Calculated properties

According to G0W0@ωB97X-D3(BJ)//ωB97X-D3(BJ), gaseous SiHMe2 (name: hydridodimethylsilicon) (remark: not checked against measurements) has a binding energy of occupied level 7 (counted from the highest, with levels of like energy grouped) of 15.9 eV, a binding energy of occupied level 8 (counted from the highest, with levels of like energy grouped) of 16.5 eV, a binding energy of occupied level 9 (counted from the highest, with levels of like energy grouped) of 22.4 eV and a binding energy of occupied level 10 (counted from the highest, with levels of like energy grouped) of 22.9 eV.

According to G0W0@ωB97X-D3(BJ)//ωB97X-D3(BJ), gaseous CFBr3 (name: tribromofluoromethane) has a binding energy of occupied level 7 (counted from the highest, with levels of like energy grouped) of 17.9 eV.

According to G0W0@ωB97X-D3(BJ)//ωB97X-D3(BJ), gaseous NHBr (name: bromohydridonitrogen) (remark: not checked against measurements) has a binding energy of occupied level 7 (counted from the highest, with levels of like energy grouped) of 15.8 eV, a binding energy of occupied level 8 (counted from the highest, with levels of like energy grouped) of 16.2 eV, a binding energy of occupied level 9 (counted from the highest, with levels of like energy grouped) of 22.8 eV, a binding energy of occupied level 10 (counted from the highest, with levels of like energy grouped) of 23.6 eV, a binding energy of occupied level 11 (counted from the highest, with levels of like energy grouped) of 27.8 eV and a binding energy of occupied level 12 (counted from the highest, with levels of like energy grouped) of 28.7 eV.

According to G0W0@ωB97X-D3(BJ)//ωB97X-D3(BJ), gaseous Mo(NtBu)F (name: (tert-butylimido)fluoromolybdenum) (remark: not checked against measurements) has a binding energy of occupied level 7 (counted from the highest, with levels of like energy grouped) of 12.5 eV, a binding energy of occupied level 8 (counted from the highest, with levels of like energy grouped) of 12.6 eV, a binding energy of occupied level 9 (counted from the highest, with levels of like energy grouped) of 13.4 eV, a binding energy of occupied level 10 (counted from the highest, with levels of like energy grouped) of 13.7 eV, a binding energy of occupied level 11 (counted from the highest, with levels of like energy grouped) of 14.2 eV and a binding energy of occupied level 12 (counted from the highest, with levels of like energy grouped) of 14.2 eV.

According to G0W0@ωB97X-D3(BJ)//ωB97X-D3(BJ), gaseous GeCl(OH) (name: chloro(hydroxo)germanium) (remark: not checked against measurements) has a binding energy of occupied level 7 (counted from the highest, with levels of like energy grouped) of 24.7 eV and a binding energy of occupied level 8 (counted from the highest, with levels of like energy grouped) of 31.2 eV.

At the G0W0@ωB97X-D3(BJ)//ωB97X-D3(BJ) level, gaseous PtF(acac) (name: (acetylacetonato)fluoroplatinum) (remark: not checked against measurements) shows a binding energy of occupied level 7 (counted from the highest, with levels of like energy grouped) of 12.2 eV, a binding energy of occupied level 8 (counted from the highest, with levels of like energy grouped) of 12.7 eV, a binding energy of occupied level 9 (counted from the highest, with levels of like energy grouped) of 13.0 eV, a binding energy of occupied level 10 (counted from the highest, with levels of like energy grouped) of 13.7 eV, a binding energy of occupied level 11 (counted from the highest, with levels of like energy grouped) of 13.8 eV and a binding energy of occupied level 12 (counted from the highest, with levels of like energy grouped) of 14.0 eV.

According to G0W0@ωB97X-D3(BJ)//ωB97X-D3(BJ), gaseous TaCl2(NMe2) (name: dichloro(dimethylamido)tantalum) (remark: not checked against measurements; a ground state's spin is unsure; spin-contaminated) has a binding energy of occupied level 7 (counted from the highest, with levels of like energy grouped) of 13.2 eV, a binding energy of occupied level 8 (counted from the highest, with levels of like energy grouped) of 13.6 eV, a binding energy of occupied level 9 (counted from the highest, with levels of like energy grouped) of 14.1 eV, a binding energy of occupied level 10 (counted from the highest, with levels of like energy grouped) of 14.8 eV, a binding energy of occupied level 11 (counted from the highest, with levels of like energy grouped) of 16.1 eV and a binding energy of occupied level 12 (counted from the highest, with levels of like energy grouped) of 16.4 eV.

At the G0W0@ωB97X-D3(BJ)//ωB97X-D3(BJ) level, gaseous Zr(allyl)Cl3 (name: (allyl)trichlorozirconium) (remark: not checked against measurements) shows a binding energy of occupied level 7 (counted from the highest, with levels of like energy grouped) of 13.4 eV, a binding energy of occupied level 8 (counted from the highest, with levels of like energy grouped) of 14.4 eV, a binding energy of occupied level 9 (counted from the highest, with levels of like energy grouped) of 15.9 eV, a binding energy of occupied level 10 (counted from the highest, with levels of like energy grouped) of 17.4 eV, a binding energy of occupied level 11 (counted from the highest, with levels of like energy grouped) of 19.7 eV and a binding energy of occupied level 12 (counted from the highest, with levels of like energy grouped) of 22.7 eV.

At the G0W0@ωB97X-D3(BJ)//ωB97X-D3(BJ) level, gaseous SiBr3I (name: tribromoiodosilane) shows a binding energy of occupied level 7 (counted from the highest, with levels of like energy grouped) of 17.2 eV.

At the G0W0@ωB97X-D3(BJ)//ωB97X-D3(BJ) level, gaseous CuBr2 (name: copper dibromide) (remark: not checked against measurements) shows a binding energy of occupied level 7 (counted from the highest, with levels of like energy grouped) of 11.7 eV, a binding energy of occupied level 8 (counted from the highest, with levels of like energy grouped) of 12.0 eV, a binding energy of occupied level 9 (counted from the highest, with levels of like energy grouped) of 12.0 eV, a binding energy of occupied level 10 (counted from the highest, with levels of like energy grouped) of 13.1 eV, a binding energy of occupied level 11 (counted from the highest, with levels of like energy grouped) of 13.5 eV and a binding energy of occupied level 12 (counted from the highest, with levels of like energy grouped) of 13.6 eV.

According to G0W0@ωB97X-D3(BJ)//ωB97X-D3(BJ), gaseous AsH2(CF3) (name: (trifluoromethyl)arsine) has a binding energy of occupied level 7 (counted from the highest, with levels of like energy grouped) of 18.5 eV.

At the G0W0@ωB97X-D3(BJ)//ωB97X-D3(BJ) level, gaseous ZrMeCl2 (name: dichloro(methyl)zirconium) (remark: not checked against measurements) shows a binding energy of occupied level 7 (counted from the highest, with levels of like energy grouped) of 14.3 eV, a binding energy of occupied level 8 (counted from the highest, with levels of like energy grouped) of 22.0 eV, a binding energy of occupied level 9 (counted from the highest, with levels of like energy grouped) of 24.4 eV, a binding energy of occupied level 10 (counted from the highest, with levels of like energy grouped) of 37.6 eV and a binding energy of occupied level 11 (counted from the highest, with levels of like energy grouped) of 38.1 eV.

At the G0W0@ωB97X-D3(BJ)//ωB97X-D3(BJ) level, gaseous Mg(OEt) (name: ethoxomagnesium) (remark: not checked against measurements) shows a binding energy of occupied level 7 (counted from the highest, with levels of like energy grouped) of 15.2 eV, a binding energy of occupied level 8 (counted from the highest, with levels of like energy grouped) of 15.5 eV, a binding energy of occupied level 9 (counted from the highest, with levels of like energy grouped) of 19.6 eV, a binding energy of occupied level 10 (counted from the highest, with levels of like energy grouped) of 23.3 eV and a binding energy of occupied level 11 (counted from the highest, with levels of like energy grouped) of 29.1 eV.

At the G0W0@ωB97X-D3(BJ)//ωB97X-D3(BJ) level, gaseous RhCp(vtms)(CO) (name: carbonyl(cyclopentadienyl)(vinyltrimethylsilane)rhodium) (remark: not checked against measurements) shows a binding energy of occupied level 7 (counted from the highest, with levels of like energy grouped) of 10.4 eV, a binding energy of occupied level 8 (counted from the highest, with levels of like energy grouped) of 10.8 eV, a binding energy of occupied level 9 (counted from the highest, with levels of like energy grouped) of 10.8 eV, a binding energy of occupied level 10 (counted from the highest, with levels of like energy grouped) of 11.1 eV, a binding energy of occupied level 11 (counted from the highest, with levels of like energy grouped) of 13.4 eV and a binding energy of occupied level 12 (counted from the highest, with levels of like energy grouped) of 13.5 eV.

At the G0W0@ωB97X-D3(BJ)//ωB97X-D3(BJ) level, gaseous TiF(OH)2 (name: fluorodihydroxotitanium) (remark: not checked against measurements) shows a binding energy of occupied level 7 (counted from the highest, with levels of like energy grouped) of 17.5 eV, a binding energy of occupied level 8 (counted from the highest, with levels of like energy grouped) of 30.5 eV and a binding energy of occupied level 9 (counted from the highest, with levels of like energy grouped) of 34.9 eV.

At the G0W0@ωB97X-D3(BJ)//ωB97X-D3(BJ) level, gaseous WO2(NEtMe)2 (name: bis(ethylmethylamido)dioxotungsten) (remark: not checked against measurements) shows a binding energy of occupied level 7 (counted from the highest, with levels of like energy grouped) of 12.3 eV, a binding energy of occupied level 8 (counted from the highest, with levels of like energy grouped) of 12.6 eV, a binding energy of occupied level 9 (counted from the highest, with levels of like energy grouped) of 12.7 eV, a binding energy of occupied level 10 (counted from the highest, with levels of like energy grouped) of 12.9 eV, a binding energy of occupied level 11 (counted from the highest, with levels of like energy grouped) of 13.4 eV and a binding energy of occupied level 12 (counted from the highest, with levels of like energy grouped) of 13.6 eV.

According to G0W0@ωB97X-D3(BJ)//ωB97X-D3(BJ), gaseous Hf(MeCp)2(OMe) (name: methoxobis(methylcyclopentadienyl)hafnium) (remark: not checked against measurements) has a binding energy of occupied level 7 (counted from the highest, with levels of like energy grouped) of 10.2 eV, a binding energy of occupied level 8 (counted from the highest, with levels of like energy grouped) of 12.2 eV, a binding energy of occupied level 9 (counted from the highest, with levels of like energy grouped) of 12.3 eV, a binding energy of occupied level 10 (counted from the highest, with levels of like energy grouped) of 12.6 eV, a binding energy of occupied level 11 (counted from the highest, with levels of like energy grouped) of 13.2 eV and a binding energy of occupied level 12 (counted from the highest, with levels of like energy grouped) of 13.5 eV.

According to G0W0@ωB97X-D3(BJ)//ωB97X-D3(BJ), gaseous Lu(OH) (name: hydroxolutetium) (remark: not checked against measurements) has a binding energy of occupied level 7 (counted from the highest, with levels of like energy grouped) of 36.8 eV.

According to G0W0@ωB97X-D3(BJ)//ωB97X-D3(BJ), gaseous RhHF2 (name: difluorohydridorhodium) (remark: not checked against measurements) has a binding energy of occupied level 7 (counted from the highest, with levels of like energy grouped) of 14.5 eV, a binding energy of occupied level 8 (counted from the highest, with levels of like energy grouped) of 14.7 eV, a binding energy of occupied level 9 (counted from the highest, with levels of like energy grouped) of 14.8 eV, a binding energy of occupied level 10 (counted from the highest, with levels of like energy grouped) of 14.9 eV, a binding energy of occupied level 11 (counted from the highest, with levels of like energy grouped) of 15.1 eV and a binding energy of occupied level 12 (counted from the highest, with levels of like energy grouped) of 15.2 eV.

According to G0W0@ωB97X-D3(BJ)//ωB97X-D3(BJ), gaseous OsO2Cl2 (name: dichlorodioxoosmium) (remark: not checked against measurements) has a binding energy of occupied level 7 (counted from the highest, with levels of like energy grouped) of 13.5 eV, a binding energy of occupied level 8 (counted from the highest, with levels of like energy grouped) of 14.6 eV, a binding energy of occupied level 9 (counted from the highest, with levels of like energy grouped) of 15.3 eV, a binding energy of occupied level 10 (counted from the highest, with levels of like energy grouped) of 15.3 eV, a binding energy of occupied level 11 (counted from the highest, with levels of like energy grouped) of 16.2 eV and a binding energy of occupied level 12 (counted from the highest, with levels of like energy grouped) of 16.7 eV.

According to G0W0@ωB97X-D3(BJ)//ωB97X-D3(BJ), gaseous IrH(PF3)4 (name: hydridotetrakis(trifluorophosphine)iridium) (remark: not checked against measurements) has a binding energy of occupied level 7 (counted from the highest, with levels of like energy grouped) of 16.2 eV, a binding energy of occupied level 8 (counted from the highest, with levels of like energy grouped) of 16.4 eV, a binding energy of occupied level 9 (counted from the highest, with levels of like energy grouped) of 16.9 eV, a binding energy of occupied level 10 (counted from the highest, with levels of like energy grouped) of 17.6 eV, a binding energy of occupied level 11 (counted from the highest, with levels of like energy grouped) of 18.0 eV and a binding energy of occupied level 12 (counted from the highest, with levels of like energy grouped) of 18.9 eV.

According to G0W0@ωB97X-D3(BJ)//ωB97X-D3(BJ), gaseous Ru(chd)(CO)2 (name: dicarbonyl(1,3-cyclohexadiene)ruthenium) (remark: not checked against measurements) has a binding energy of occupied level 7 (counted from the highest, with levels of like energy grouped) of 12.0 eV, a binding energy of occupied level 8 (counted from the highest, with levels of like energy grouped) of 12.8 eV, a binding energy of occupied level 9 (counted from the highest, with levels of like energy grouped) of 14.0 eV, a binding energy of occupied level 10 (counted from the highest, with levels of like energy grouped) of 14.5 eV, a binding energy of occupied level 11 (counted from the highest, with levels of like energy grouped) of 15.1 eV and a binding energy of occupied level 12 (counted from the highest, with levels of like energy grouped) of 15.4 eV.

According to G0W0@ωB97X-D3(BJ)//ωB97X-D3(BJ), gaseous SiCl2(OMe) (name: dichloro(methoxo)silicon) (remark: not checked against measurements) has a binding energy of occupied level 7 (counted from the highest, with levels of like energy grouped) of 12.8 eV, a binding energy of occupied level 8 (counted from the highest, with levels of like energy grouped) of 13.1 eV, a binding energy of occupied level 9 (counted from the highest, with levels of like energy grouped) of 13.5 eV, a binding energy of occupied level 10 (counted from the highest, with levels of like energy grouped) of 14.1 eV, a binding energy of occupied level 11 (counted from the highest, with levels of like energy grouped) of 14.3 eV and a binding energy of occupied level 12 (counted from the highest, with levels of like energy grouped) of 15.6 eV.

At the G0W0@ωB97X-D3(BJ)//ωB97X-D3(BJ) level, gaseous Co(MeCp) (name: (methylcyclopentadienyl)cobalt) (remark: not checked against measurements) shows a binding energy of occupied level 7 (counted from the highest, with levels of like energy grouped) of 8.7 eV, a binding energy of occupied level 8 (counted from the highest, with levels of like energy grouped) of 9.9 eV, a binding energy of occupied level 9 (counted from the highest, with levels of like energy grouped) of 12.0 eV, a binding energy of occupied level 10 (counted from the highest, with levels of like energy grouped) of 12.3 eV, a binding energy of occupied level 11 (counted from the highest, with levels of like energy grouped) of 12.5 eV and a binding energy of occupied level 12 (counted from the highest, with levels of like energy grouped) of 13.1 eV.